First-principles data

| formula | symmetry | functional | bulk modulus [GPa] |
|---|---|---|---|
| Pb<sub>4</sub>Sn<sub>2</sub>SeTe<sub>5</sub> | P3m1 | MACE-MPA-0 (machine-learned potential) | 36 |